DFT results

Within r2SCAN-D4//ωB97X-D3(BJ), gaseous IrI3 (name: iridium triiodide) (remark: not checked against measurements; a ground state's spin is unsure; probably a little low, as the bonds to iodine come out too short) is found to have a vertical electron affinity (VEA) of 2.64 eV and a vertical detachment energy (VDE) of the anion of 3.11 eV.
Within PBE0-D3(BJ)//ωB97X-D3(BJ), gaseous TaOI2 (name: diiodooxotantalum) (remark: not checked against measurements; probably a little low, as the bonds to iodine come out too short) is found to have a vertical electron affinity (VEA) of 1.86 eV.
Within ωB97M-V//ωB97X-D3(BJ), gaseous NiClBr (name: bromochloronickel) (remark: not checked against measurements; not a one-electron transition, so may not be a spectrum's first strong band) is found to have a vertical electron affinity (VEA) of 2.99 eV and a vertical detachment energy (VDE) of the anion of 3.17 eV.
Within B2GP-PLYP-D3(BJ)//ωB97X-D3(BJ), gaseous ReI (name: rhenium monoiodide) (remark: not checked against measurements; a ground state's spin is unsure; probably a little low, as the bonds to iodine come out too short) is found to have a vertical electron affinity (VEA) of 1.92 eV.
gaseous NiBr2 (name: nickel dibromide) was studied in ωB97M-V//ωB97X-D3(BJ) (remark: not checked against measurements; not a one-electron transition, so may not be a spectrum's first strong band), where its vertical electron affinity (VEA) equals 3.08 eV and its vertical detachment energy (VDE) of the anion equals 3.25 eV.
Within ωB97M-V//ωB97X-D3(BJ), gaseous RuH(CO) (name: carbonylhydridoruthenium) (remark: not checked against measurements; spin-contaminated) is found to have a vertical electron affinity (VEA) of 0.65 eV.
Within r2SCAN-D4//ωB97X-D3(BJ), gaseous Fe(CO)4(NH3) (name: amminetetracarbonyliron) (remark: not checked against measurements) is found to have a vertical electron affinity (VEA) of 0.63 eV and a vertical photodetachment energy of the anion (loosely associated fragments) of 3.28 eV.
Within PBE0-D3(BJ)//ωB97X-D3(BJ), gaseous TaOI (name: iodooxotantalum) (remark: not checked against measurements; a ground state's spin is unsure; probably a little low, as the bonds to iodine come out too short) is found to have a vertical electron affinity (VEA) of 1.66 eV.
Within PBE0-D3(BJ)//ωB97X-D3(BJ), gaseous MnI(CO)5 (name: pentacarbonyliodomanganese) (remark: not checked against measurements; the double hybrid and the other functionals disagree; probably a little low, as the bonds to iodine come out too short) is found to have a vertical electron affinity (VEA) of 0.72 eV.
gaseous AlFCl2 (name: dichlorofluoroaluminium) was studied in PBE0-D3(BJ)//ωB97X-D3(BJ) (remark: not checked against measurements), where its vertical electron affinity (VEA) equals 0.23 eV, its adiabatic electron affinity equals 1.33 eV and its vertical detachment energy (VDE) of the anion equals 2.58 eV.
Within PBE0-D3(BJ)//ωB97X-D3(BJ), gaseous Ir(CO)2 (name: dicarbonyliridium) (remark: not checked against measurements; includes a large, rough spin-orbit shift) is found to have a vertical electron affinity (VEA) of 1.23 eV.
Within CCSD(T)//ωB97X-D3(BJ), gaseous MoEtCl (name: chloro(ethyl)molybdenum) (remark: not checked against measurements; spin-contaminated) is found to have a vertical electron affinity (VEA) of 0.68 eV.